First-principles data

We ran hybrid DFT (HSE06) on Cu on Ga's site in β-Ga2O3 (C2/m) (charge +1, spin 3/2, on the Ga site with 6 O at a mean 2.00 Å, about Cs symmetry, nucleus: Ga with 4 O at 1.82 to 1.89 Å, 3.4 Å from the atom with the most spin, mean of 2 alike) (remark: the isotropic part lacks core polarization) and found that its principal ⁶⁹Ga hyperfine value (smallest in size) is -14.7 MHz, its principal ⁶⁹Ga hyperfine value (middle in size) is -16.1 MHz and its principal ⁶⁹Ga hyperfine value (largest in size) is -16.9 MHz. When a Cu dopant on a Ga site in alpha-GaN (charge 0, spin 1, about Cs symmetry, nucleus: Ga with 4 N at 1.94 to 1.96 Å, 3.18 Å from the atom with the most spin) is calculated with hybrid DFT (HSE06) (remark: the isotropic part lacks core polarization), the principal ⁶⁹Ga hyperfine value (smallest in size) is -16.6 MHz, the principal ⁶⁹Ga hyperfine value (middle in size) is -20.6 MHz and the principal ⁶⁹Ga hyperfine value (largest in size) is -21.6 MHz. When Ag on Ga's site in InGaZnO4 (P2/m) (Ga and Zn ordered in rows, charge -1, spin 1/2, about Cs symmetry, nucleus: Ga with 5 O at 1.90 to 1.97 Å, 3.08 Å from the atom with the most spin) is calculated with hybrid DFT (HSE06) (remark: the isotropic part lacks core polarization), the principal ⁶⁹Ga hyperfine value (smallest in size) is -29.8 MHz, the principal ⁶⁹Ga hyperfine value (middle in size) is -31.0 MHz and the principal ⁶⁹Ga hyperfine value (largest in size) is -31.2 MHz. When a missing Ga atom in cubic GaP (charge 0, spin 3/2, about Td symmetry, nucleus: Ga with 4 P at 2.36 Å, 7.16 Å from the atom with the most spin, mean of 4 alike) is calculated with hybrid DFT (HSE06) (remark: the isotropic part lacks core polarization), the principal ⁶⁹Ga hyperfine value (smallest in size) is -0.71 MHz, the principal ⁶⁹Ga hyperfine value (middle in size) is -0.76 MHz and the principal ⁶⁹Ga hyperfine value (largest in size) is -0.76 MHz. When interstitial As in zinc-blende GaAs (F-43m) (charge 0, spin 1/2, about Cs symmetry, nucleus: Ga with 4 As at 2.35 to 2.50 Å, 2.35 Å from the atom with the most spin) is calculated with hybrid DFT (HSE06) (remark: the isotropic part lacks core polarization), the principal ⁶⁹Ga hyperfine value (smallest in size) is -46.6 MHz, the principal ⁶⁹Ga hyperfine value (middle in size) is -47.2 MHz and the principal ⁶⁹Ga hyperfine value (largest in size) is -52.4 MHz.